DFT results

formula	space group	case	functional	lattice parameter along the a axis [angstrom]	cell parameter along the b axis [angstrom]	c [angstrom]	doped-site bond distance d_avg, averaged over the 4 nearest neighbours [angstrom]	volumetric strain based on volume per atom [%]
Ga2Al2NP3	Pm	Sn-on-Al substitution (site 1 of 4), 1 out of 8	r2SCAN meta-GGA	7.501	3.699	10.36	2.451	1.518